Calculated properties

LiNbO3-type TaLiO₃, interstitial carbon (Cᵢ) by DFT-r2SCAN => net atomic charge of C from Bader analysis, defect charge state -2 -0.66 e